Calculated properties

Formula; Case; Functional; Remark; Minimum single-hop migration barrier of H among metal sites, q = 0 [eV]
V_O–2H complex in low-density a-InGaZnO4 (4.75 g/cm³); averaged across sites; DD-PBE0; "a learned potential made the glass; not checked against measurements"; 0.69